First-principles data

* P on C's site with added H near the interface of SiO2 on the polar faces of 4H-SiC, 3.8 Å into the 4H-SiC from interface 1, the Si face, (0001), of 4H-SiC against SiO2: HISS (remark: one site in one model; the passivant doesn't stay bonded at the defect; the same calculation in HSE06 missed its lab check) ε(+2/0) − E_VBM, 4H-SiC 1.69 eV